First-principles data

According to r2SCAN with HSE06 band edges, the C_Zr defect in tetragonal ZrO2 (growth conditions chosen to minimise the dopant's formation energy, chemical potentials of -1.89 eV (C) and -8.96 eV (Zr) referenced to the elements) (remark: not checked against measurements) has a formation energy with Fermi level at valence band top (charge +4) of -3.82 eV, a formation energy with Fermi level at valence band top (charge +3) of -1.85 eV, a formation energy with Fermi level at valence band top (charge +2) of -0.94 eV, a formation energy with Fermi level at valence band top (charge +1) of 1.22 eV, a formation energy with Fermi level at valence band top (charge 0) of 2.34 eV and a formation energy with Fermi level at valence band top (charge -1) of 7.04 eV.
According to r2SCAN+rVV10 with HSE06 band edges, the B_Mo defect in 2H-MoS2 (P63/mmc, hexagonal) (growth conditions chosen to minimise the dopant's formation energy, chemical potentials of -0.75 eV (B) and -2.38 eV (Mo) referenced to the elements) (remark: not checked against measurements) has a formation energy with Fermi level at valence band top (charge +1) of 3.77 eV, a formation energy with Fermi level at valence band top (charge -1) of 4.17 eV, a formation energy with Fermi level at valence band top (charge -2) of 5.26 eV and a formation energy with Fermi level in mid gap of 3.43 eV.
According to r2SCAN with HSE06 band edges + a hydrogenic model with r2SCAN's band mass, the Na_i defect in 3C-SiC (F-43m, cubic) (optimal growth conditions for doping, Na at 0 eV on a chemical-potential scale where the pure element is 0) (remark: a lower state may be missing; not checked against measurements) has a formation energy with Fermi level at valence band top (charge 0) of 7.39 eV.
At the r2SCAN with HSE06 band edges level, the F_i defect in ordered Hf0.5Zr0.5O2 (Cmmm, orthorhombic) (optimal growth conditions for doping, F at -2.81 eV on a chemical-potential scale where the pure element is 0) (remark: a lower state may be missing; the guest may have taken a host atom's site; the host itself is unstable; the chemical potentials are unsure; not checked against measurements) shows a formation energy with Fermi level at valence band top (charge +1) of 0.50 eV.